silver antimony telluride(210) slab (P4/mmm) by r2SCAN+rVV10 -> work function 4.62 eV
U3PbTl4O12 (Im-3m) by DFT-r2SCAN -> bulk modulus 106 GPa
Co2FeB (Pnma) by DFT-r2SCAN -> energy of formation -0.18 eV per atom
PbLi2Te2(0001) slab (P-3m1) by DFT-r2SCAN -> surface energy 0.25 J/m²
Li2MgSiTe4 (I-4) by r2SCAN+rVV10 -> energy of formation -0.73 eV per atom
Sr4NaO4F (I4/m) by DFT-r2SCAN -> net moment 0.00 μB per atom
Ag2CdSiSe3S (Cm), (010) surface by DFT-r2SCAN (remark: on (010), C next to Ag and Cd, H to Se) -> energy of CH4's fragments side by side in r2SCAN 0.97 eV
1T-zirconium disulfide by r2SCAN+rVV10 -> elongation of the equilibrium shape 1, flatness of the equilibrium shape 4.63, share of the equilibrium shape on its main form of face 66 %, mean surface energy of the equilibrium shape 0.35 J/m², formation energy of a 5 nm particle -1.704 eV per atom, sphericity of the equilibrium shape 0.65
AlBi2YSr4O12(001) slab (P-1), against: water by band alignment in G0W0 (on r2SCAN's bands) (remark: from the mean of two faces 1.7 eV apart) -> ionisation energy by G0W0 6.34 eV, electron affinity by G0W0 2.82 eV, margin for making hydrogen at pH 7 by G0W0 1.21 eV, margin for making oxygen at pH 7 by G0W0 1.08 eV, limiting margin for splitting neutral water by G0W0 at the most stable face 1.08 eV
Hf6C5 (C2/m), spin polarisation off by DFT-r2SCAN -> volume 13.7 Å³ per atom
InZn2SbN4 (I-4) by r2SCAN+rVV10 -> net moment 0.00 μB per atom
CaNb3O6 (P6322), (0001) surface by DFT-r2SCAN -> surface energy 1.14 J/m²
Mg2Ba8Li6NF23 (Pmmn) by DFT-r2SCAN -> energy of formation -3.65 eV per atom
MgK6I8 (Fm-3m) by r2SCAN+rVV10 -> net moment 0.00 μB per atom
Rh3YSi7 (R-3c) by DFT-r2SCAN -> volume 15.0 Å³ per atom
IrYSi (Pnma), compare: mixture by RPBE -> volume in RPBE 18.40 Å³ per atom, formation energy in RPBE -1.041 eV per atom